- Au₂ZrP₂ (space group P-3m1, no. 164): WC formation energy -0.40 eV per atom
- P₃S₃O₂ (space group I4/mmm, no. 139): DFT-LDA (remark: doubtful: it includes the strain energy of another functional's geometry) formation energy -0.44 eV per atom
- Ca₃PbO₅ (space group P-43m, no. 215): r²SCAN+rVV10 formation energy -2.28 eV per atom
- Ag₂ZnGeSe₂Te₂ (space group C2, no. 5): r²SCAN+SOC formation energy -0.27 eV per atom
- Ga₄Te₃SSe₂ (space group Cm, no. 8): WC formation energy -0.39 eV per atom
- RhCu₄Al₅ (space group P4/mmm, no. 123): PET-OMat-S (machine-learned potential) formation energy -0.36 eV per atom
- CaZn₂GeSi (space group I-4m2, no. 119): r²SCAN+SOC formation energy -0.24 eV per atom
- CdSnAsSb (space group R3m, no. 160): PBEsol+D3(BJ) formation energy 0.04 eV per atom